Computed values

Q: What does LAK on r2SCAN geometries give for an In atom (bonded to 5 O at 2.03 to 2.19 Å) in amorphous In-Ga-Zn-O (In:Ga:Zn = 4:2:3) (sample 4, generated by quenching, no defect introduced) (remark: such values missed their lab check, which had only other elements; a learned potential made the glass; the sign means little, as η is near 1)?
A: The quadrupole coupling C_Q of ¹¹⁵In is 341 MHz.

Task: estimate the LAK + Boltzmann transport with a constant mean free path result for beta-dimolybdenum nitride (r2SCAN-relaxed structure) (remark: the same calculation in r2SCAN missed its lab check; the lattice has imaginary phonons at 295 K in one or more functionals).
Answer: apparent carrier density from the size of the mean Hall coefficient at 295 K 4.45 ×10²² cm⁻³ and Hall mobility at 295 K per nm of mean free path 1.68 cm²/(V s)

Q: What does r2SCAN-D4/SMD//B3LYP-D4 with no outer waters and a literature proton hydration energy give for the acid dissociation [MoO2(H3SiO4)2(H2O)2] ⇌ [MoO2(H3SiO4)2(OH)]⁻ + H2O + H⁺ in aqueous solution (ligand, in any protonation state: silicate) (remark: the same calculation in ωB97M-V/SMD missed its lab check; the method's mean absolute error on like measurements is 4.0 log units)?
A: The pKa at 25 °C is 3.0.

Task: estimate the r2SCAN+rVV10 result for the reaction Si-H* + MoCl5 → Si-Cl* + MoHCl4 on α-cristobalite SiO2(101) surface with 4.9 Si-H groups per nm² (1.63 nm² surface unit cell).
Answer: length of the new Si-Cl bond in the product 2.03 Å

Q: What does r2SCAN molecular dynamics give for a recoiling O atom in Al2O3 (corundum structure, bonded to 4 Al, 190-atom cell at 0 K, kicked along [-0.57 1 -0.43 -0.25], 48° from pointing at a bonded neighbour, on a line that passes 1.1 Å from the O atom 4.5 Å ahead, one trajectory after a recoil of 32.6 eV)?
A: The number of vacant Al sites left is 0.00, the number of vacant O sites left is 1, the number of atoms left out of place (interstitial, shifted or on another element's site) is 2, the number of atoms that took a like atom's site is 0.00 and the final distance of the struck atom from its site is 4.2 Å.

Q: What does r2SCAN+rVV10 give for the reaction CH3* → CH2* + H* (decomposition of an adsorbed fragment; the group's H moves to a surface C atom that is bonded to its site) at the two atoms of one dimer (C-CH3 and bare C) on otherwise H-covered diamond(001)-2×1 (surface cell area 1.01 nm²) (remark: not checked against measurements)?
A: The reaction energy is -0.27 eV.

Q: What does PBE0-D3(BJ)//ωB97X-D3(BJ) give for the gas-phase dissociative ionization e⁻ + AlMe2(OAc) → AlMe(OAc)⁺ + CH3 + 2 e⁻ (remark: not checked against measurements)?
A: The thermochemical threshold energy at 0 K is 9.58 eV.

Q: What does harmonic transition-state theory on r2SCAN+rVV10//rev-vdW-DF2 give for the reaction of adsorbed Ta(NH2)F with adsorbed H to form adsorbed Ta(NH2) and HF on the N-terminated (10-11) surface of ε-TaN (remark: the same calculation in rev-vdW-DF2 missed its lab check on barriers; freeing the products takes more than this barrier; a much lower path may exist; a reactant or product has no intact minimum)?
A: The log10 of the forward rate constant in s⁻¹ (200 °C, per site at unit coverages) is -24.2, the log10 of the forward rate constant in s⁻¹ (300 °C, per site at unit coverages) is -17.5 and the log10 of the forward rate constant in s⁻¹ (400 °C, per site at unit coverages) is -12.8.

Task: estimate the PBE0-D3(BJ)/SMD//B3LYP-D4 with 12 explicit outer waters result for the aqueous half-reaction [MnF2(H2O)4]⁺ + e⁻ ⇌ [MnF2(H2O)4] (remark: the method's mean absolute error on like measurements is 0.19 V).
Answer: standard reduction potential vs SHE 1.05 V

Task: estimate the r2SCAN result for tungsten incorporated on the gallium sublattice (W_Ga) in beta-gallium oxide [C2/m] (on Ga bonded to 6 O at 2.00 Å on average, magnetization 2 μB per cell at charge +1 and 3 μB per cell at charge 0) (remark: one charge would lose its carrier to a band; the host also self-traps holes; from an extrapolated curve; such barriers missed their lab check, and real ones can be far lower).
Answer: classical capture barrier from the configuration-coordinate curves (hole capture at charge 0) 1.68 eV and Marcus capture barrier (hole capture at charge 0) 1.84 eV

Q: What does r2SCAN give for TiN [Fm-3m] (in uniaxial strain normal to (110), lateral lattice held) (remark: run without spin, though a magnetic state lies lower at the highest stress; past the first instability in r2SCAN)?
A: The distance between the Ti-N neighbours that the load stretches most (at 27% tensile strain) is 2.418 Å, the distance between the Ti-N neighbours that the load stretches most (at 30% tensile strain) is 2.454 Å, the distance between the Ti-N neighbours that the load stretches most (at 33% tensile strain) is 2.489 Å, the distance between the Ti-N neighbours that the load stretches most (at 36% tensile strain) is 2.525 Å and the distance between the Ti-N neighbours that the load stretches most (at 39% tensile strain) is 2.562 Å.

Task: estimate the PBEsol result for La4C2Br5 [Immm] (relaxed using the r2SCAN functional, a the shortest axis and c the longest) (remark: without dispersion, so weakly bound layers or chains may lie too far apart).
Answer: ballistic conductance per area (across the (001) plane) 0.0130 ×10¹⁵ S/m², ballistic conductance per area (across the (100) plane) 0.191 ×10¹⁵ S/m², ballistic conductance per area (across the (010) plane) 0.0556 ×10¹⁵ S/m², ballistic conductance per area (across the (110) plane) 0.172 ×10¹⁵ S/m², ballistic conductance per area (across the (101) plane) 0.186 ×10¹⁵ S/m² and ballistic conductance per area (across the (011) plane) 0.0509 ×10¹⁵ S/m²

Q: What does TASK on r2SCAN geometries give for InGaZnO4 (R3m) with Hf on 6.25% of the In sites (7.7×10²⁰ cm⁻³) (crystal with Ga and Zn in separate layers, periodic array of neutral dopants, at the undoped r2SCAN lattice, site symmetry 3m, no spin-orbit coupling) (remark: the same calculation in HSE06 missed its lab check; another form is close in energy, and other methods may prefer it)?
A: The Fermi level above the valence band edge is 3.570 eV, the rise of the absorption edge is 0.902 eV, the optical effective mass of the electrons is 0.407 m_e and the unscreened plasma energy is 1.61 eV.

Q: What does r2SCAN give for an O atom (bonded to 3 In and 1 Zn; 2.94 Å from the defect) at an O vacancy holding two H (charge +2; as one H on metal and a hydroxyl; the missing O was bonded to 2 In and 1 Zn; nearest metals In at 2.0 Å, In at 2.1 Å, Zn at 2.3 Å, In at 3.2 Å and Zn at 3.3 Å) in amorphous In-Ga-Zn oxide (In:Ga:Zn = 5:1:3) (remark: not checked against measurements; a learned potential made the glass; without the cell's charged background, about 0.2 eV higher per unit of positive charge; with the core hole its sign may differ)?
A: The initial-state O 1s binding-energy shift (relative to its element's mean in the defect-free film) is -0.02 eV and the initial-state O 1s binding-energy shift (relative to the same atom without the defect) is -0.10 eV.

Q: What does a collision-limit estimate on r2SCAN-D4//PBE0-D3(BJ) with Lindemann falloff give for the gas-phase reaction (CH3)3CNH2 → CH3C(CH3)CH3 + NH2 (remark: not checked against measurements)?
A: The log10 of an upper bound on the rate constant in s⁻¹ (300 °C, in 100 Pa of N2) is -9.3.

Q: What does scalar-relativistic r2SCAN give for a single gas-phase pair of neutral Kr and Pt atoms (lowest-lying state found, unrestricted orbitals)?
A: The net number of unpaired spins (0.8 Å apart) is 0.00, the net number of unpaired spins (0.9 Å apart) is 0.00, the net number of unpaired spins (1 Å apart) is 0.00, the net number of unpaired spins (1.1 Å apart) is 0.00, the net number of unpaired spins (1.2 Å apart) is 0.00 and the net number of unpaired spins (1.3 Å apart) is 0.00.